[DFT (PBEsol)] Mg3Sn2Se2Te3 [C2/m]: average volume per atom = 26.0 Å³ per atom
[BEEF-vdW] NaHTe [P4/nmm] (remark: doubtful: it relaxed to a cell whose proportions differ from the given one's by over 8%): lowest ω_opt(Γ) (< 0 if imaginary) = 44.27 1/cm, strong optical absorption onset E_onset at 10 μm⁻¹ = 3.956 eV, reflectivity R(λ = 589 nm) = 13.04 %, n(589 nm) = 2.130, imaginary refractive index (589 nm) = 0.004, n(193 nm) = 1.477
[DFT (PBEsol)] Ag8Ge [I4/mmm]: mean density of states in a window of roughly ±0.2 eV centred on EF = 0.240 states/eV per atom
[MS1] ScAgCuAl [F-43m]: E_f = -0.41 eV/atom